Simulation summary

Q: What does r²SCAN give for YSi2 [P6/mmm]?
A: The Δa/a (%) per 1% ΔV/V is 0.29 and the percent expansion of the c axis for 1% volume expansion is 0.42.

Q: What does r²SCAN give for double perovskite Ca2GaTaO6?
A: The vibrational free energy at 50 K is 64 meV per atom, the vibrational free energy at 100 K is 63 meV per atom, the vibrational free energy at 200 K is 54 meV per atom, the vibrational free energy at 298 K is 38 meV per atom, the vibrational free energy at 600 K is -48 meV per atom and the vibrational free energy at 1000 K is -219 meV per atom.

Q: What does r²SCAN give for CeHf3O8 [P1]?
A: The isotropic average of the electronic dielectric tensor is 5.40, the mean static relative permittivity ε_s is 26.9, the average polar optical phonon (POP) energy is 69 meV and the average phonon energy ⟨ħω⟩ is 43 meV.

Task: estimate the r²SCAN+rVV10 result for BaSrGeSe4 [P21/m] (remark: has imaginary modes; without LO-TO splitting).
Answer: highest optical phonon frequency at Γ 298 cm⁻¹